{"compound": "CeN2H2", "space_group": "#2", "system": "(01-1) surface", "method": "r2SCAN+rVV10", "surface energy γ [J m-2]": 0.78}
{"compound": "PdTl", "space_group": "Pm-3m", "system": "(211) surface", "method": "r2SCAN+rVV10", "surface energy γ [J m-2]": 0.91}
{"compound": "TcTa", "space_group": "#221", "system": "(211) surface", "method": "DFT (PBE)", "surface energy γ [J m-2]": 3.13}
{"compound": "Be2Au", "space_group": "#227", "system": "(331) surface", "method": "DFT (PBE)", "surface energy γ [J m-2]": 1.51}